Simulation summary

r²SCAN predicts that Be substituting for Pt in Pt2B (space group P63/mmc) (1 in 16) has an a-axis lattice constant of 2.953 angstrom, a c lattice constant of 10.14 angstrom, an average distance from the impurity site to the 3 nearest atoms of 2.434 angstrom and a change in cell volume per atom of -0.496 %. GGA-PBEsol predicts that HfNb6Mo2 (space group C2/m) has an average volume per atom of 17 Å^3/atom. HSE gives Cu10In5B5Se19Br (space group P1) (remark: doubtful: a hybrid seldom loses a moment, so this one has probably kept a false state from its start) a computed maximum bandgap in the neighbourhood of the Fermi energy of 1.613 eV, a computed energy of the lowest unoccupied state relative to the highest occupied state of 0.000 eV and a highest spin magnetic moment among all atomic sites of 0.000 μ_B. r²SCAN predicts that a substitutional indium impurity at the gallium site (In_Ga) (next to 2 As and 2 P) in Ga2Al4P3As3 (space group Pmm2, #25) (1 in 4) has an a-axis lattice constant of 3.971 angstrom, a b-axis lattice constant of 3.967 angstrom, a c lattice constant of 16.79 angstrom, an average distance from the impurity site to the 4 nearest atoms of 2.560 angstrom and a change in cell volume per atom of 1.914 %.